crystal, symmetry, case, functional, electron affinity [eV]
silver copper chromium fluoride AgCuCrF₆, C2/c, "(1 1 0) slab, outermost layer Cu (out of CuCrF), subsurface 2 F (out of 3 F), F (out of 3 F), CrF (out of CuCrF) and F, from the bulk band edges", HSE06, 2.75
lutetium yttrium oxide LuYO₃, C2, "(1 1 0) slab, outermost layer YO₃, subsurface Lu₃O₃, from the bulk band edges", r2SCAN, 0.77